Formula & Case & Method & Remark & Transition level below conduction band (+1/-1) [eV] \\
\hline
one F atom replacing one O atom in a-InGaZnO$_4$ & O site, original bond lengths 1.89 Å (Ga), 2.07 Å (Zn), 2.13 Å (In), 2.15 Å (Zn) & HSE06 (relaxed in HSE06) & a learned potential made the glass; not checked against measurements; one site in one model; includes a lasting rearrangement of the glass & -0.56 \\